With a collision-limit estimate on r2SCAN-D4//PBE0-D3(BJ) with Lindemann falloff, we obtain for the gas-phase reaction WOCl4 → WCl4 + O (remark: not checked against measurements) a log10(k_max / s⁻¹) at 300 °C in 100 Pa N2, with k_max an upper bound on the rate constant of -37.7.
Calculations on the gas-phase reaction CH3C(CH3)NC(CH3)O → CH3C(CH3)N + CH3CO with a collision-limit estimate on PBE0-D3(BJ) with Lindemann falloff (remark: not checked against measurements) yield a log10(k_max / s⁻¹) at 300 °C in 100 Pa N2, with k_max an upper bound on the rate constant of -9.6.
With a collision-limit estimate on r2SCAN-D4//PBE0-D3(BJ) with Lindemann falloff, we obtain for the gas-phase reaction CF2CCHCCF → CFCCHCCF + F (remark: not checked against measurements) a log10(k_max / s⁻¹) at 300 °C in 100 Pa N2, with k_max an upper bound on the rate constant of -23.2.
Calculations on the gas-phase reaction RhF3 → RhF2 + F with a collision-limit estimate on r2SCAN-D4//PBE0-D3(BJ) with Lindemann falloff (remark: not checked against measurements; the program warned about an electronic state) yield a log10(k_max / s⁻¹) at 300 °C in 100 Pa N2, with k_max an upper bound on the rate constant of -14.3.
Calculations on the gas-phase reaction Ni(EtCp)2 → Ni(cyclo[C(CH2)CHCHCHCH])(EtCp) + CH3 with a collision-limit estimate on r2SCAN-D4//PBE0-D3(BJ) with Lindemann falloff (remark: not checked against measurements) yield a log10(k_max / s⁻¹) at 300 °C in 100 Pa N2, with k_max an upper bound on the rate constant of -4.2.
Calculations on the gas-phase reaction CH3NCH2 → CH2NCH2 + H with a collision-limit estimate on r2SCAN-D4//PBE0-D3(BJ) with Lindemann falloff (remark: not checked against measurements) yield a log10(k_max / s⁻¹) at 300 °C in 100 Pa N2, with k_max an upper bound on the rate constant of -14.6.
With a collision-limit estimate on ωB97M-V//PBE0-D3(BJ) with Lindemann falloff, we obtain for the gas-phase reaction MeCpH → cyclo[C(CH2)CH2CHCHCH] + H (MeCpH: 1-methylcyclopentadiene) (remark: not checked against measurements) a log10(k_max / s⁻¹) at 300 °C in 100 Pa N2, with k_max an upper bound on the rate constant of -14.6.
Calculations on the gas-phase reaction CH3CH(CH3)NH2 → CH3CHCH3 + NH2 with a collision-limit estimate on PBE0-D3(BJ) with Lindemann falloff (remark: not checked against measurements) yield a log10(k_max / s⁻¹) at 300 °C in 100 Pa N2, with k_max an upper bound on the rate constant of -11.8.
With a collision-limit estimate on ωB97M-V//PBE0-D3(BJ) with Lindemann falloff, we obtain for the gas-phase reaction CoCp2 → CoCp + Cp (remark: not checked against measurements; unsure, as CCSD(T) disagrees; a ground state's spin is unsure) a log10(k_max / s⁻¹) at 300 °C in 100 Pa N2, with k_max an upper bound on the rate constant of -11.6.
With transition-state theory on ωB97M-V//PBE0-D3(BJ) with Lindemann falloff, we obtain for the gas-phase reaction Pt(CH2CHCH2)2 → PtH(CH2CHCH2) + CH2CCH2 (remark: this method missed its lab check on main-group rates; the saddle lies below the separated products; a bond opens before this saddle, over an unknown barrier) a log10(k_max / s⁻¹) at 300 °C in 100 Pa N2, with k_max an upper bound on the rate constant of -4.4.
Calculations on the gas-phase reaction WCl5 → WCl4 + Cl with a collision-limit estimate on ωB97M(2)//PBE0-D3(BJ) with Lindemann falloff (remark: not checked against measurements; spin-orbit coupling is treated only roughly) yield a log10(k_max / s⁻¹) at 300 °C in 100 Pa N2, with k_max an upper bound on the rate constant of -7.9.
With a collision-limit estimate on CCSD(T)//PBE0-D3(BJ) with Lindemann falloff, we obtain for the gas-phase reaction Zn(C2H5)Br → ZnBr + C2H5 (remark: not checked against measurements) a log10(k_max / s⁻¹) at 300 °C in 100 Pa N2, with k_max an upper bound on the rate constant of -9.2.